{"compound": "surface reaction Ru(CH2CHCH2)2* + O* ⟶ Ru(CH2CHCH2)* + CH2CHCH2O* on the Ru(0001) slab", "method": "r2SCAN+rVV10//rev-vdW-DF2", "remark": "the same calculation in rev-vdW-DF2 missed its lab check; the saddle is only one stage's, and another may be higher; a lower path, on which other bonds change too, may exist; the barrier may be far too high, as the path may not begin at the reactant's lowest pose; DFT didn't follow the whole path", "E_TS − E_IS, with the reactants adsorbed separately as the initial state [eV]": 2.82}
{"compound": "surface reaction Al(CH3)2Cl2* + TiCl3* ⟶ Ti(CH3)Cl3* + Al(CH3)Cl2* on the Al-terminated Al3Ti(110) slab", "method": "RPBE//rev-vdW-DF2", "remark": "the barrier may be too low, as DFT didn't follow the whole path; only an estimate, as no saddle converged", "E_TS − E_IS, with the reactants adsorbed separately as the initial state [eV]": 0.94}